Calculated properties

crystal, method, length of the Pt-C bond to the dissociating ligand before dissociation [Å], total bond order to the leaving ligand (Wiberg-Mayer analysis), compliance-based force constant of the bond that breaks [N/m], sum of Bader atomic charges over the leaving ligand in the reactant [e], "vertical bond dissociation energy, electronic energy only [kJ/mol]"
gas-phase reaction Pt(CO)3(PF3) → Pt(CO)2(PF3) + CO, PBE0-D3(BJ), 1.949, 0.67, 224, -0.08, 166